1. tetragonal TiIrCo2 (#123): r²SCAN ρ_calc 12.10 g/cc, average nearest-neighbor distance 2.590 Å, a 3.662 Å, lattice parameter c 3.662 Å, avg. NN distance at the Ti site (12 neighbors) 2.590 Å
2. cubic ordered Ge0.5Si0.5O2 (#216): GGA-PBE Voigt–Reuss–Hill shear modulus 40.68 GPa, Hill Young's modulus EH 110.2 GPa, elastic stiffness constant C11 154.8 GPa, elastic stiffness constant C12 112.4 GPa, elastic stiffness constant C44 62.87 GPa
3. rhombohedral Hf3VC2N2 (#160): PET-OMAD-S (machine-learned potential) volume per atom 11.0 Å^3/atom
4. cubic Sm3Co6Zn2 (#229): GGA-PBE volume per atom 16.5 Å^3/atom